First-principles data

With r²SCAN, we obtain for Ta on an Al site at the Σ9 (221)[1-10] symmetric tilt grain boundary of CsCl-structured NiAl (one impurity atom per 0.74 nm²) (remark: not checked against measurements) an E_seg,min (from a substitutional site in bulk NiAl, negative if bound) of -0.79 eV.